PbSn3Te3Se (space group Amm2)
functional: hybrid DFT (HSE06)
remark: doubtful: it includes the strain energy of another functional's geometry
excess enthalpy over a mechanical mixture of Cmmm PbSn₃Te₄ and Cmmm PbSn₃Se₄: 9.702 meV atom⁻¹